According to r2SCAN molecular dynamics, a PKA on the N sublattice of silicon nitride (β-Si₃N₄, 3-fold-axis site, 3-coordinated (Si), 182 atoms at 0 K, PKA driven about 3° off a bond line toward the neighbour on it, 3° from the nearest bond, 87° from [0001], 0.1 Å impact parameter on the Si atom 1.7 Å ahead, single MD trajectory, E_R = 51.4 eV) has a recoil atom kinetic energy after 26.03 fs of 6.32 eV, a recoil atom kinetic energy after 39.06 fs of 1.39 eV, a recoil atom kinetic energy after 58.71 fs of 0.14 eV, a recoil atom kinetic energy after 89.22 fs of 0.41 eV, a recoil atom kinetic energy after 130.96 fs of 0.33 eV and a recoil atom kinetic energy after 196.8 fs of 0.14 eV.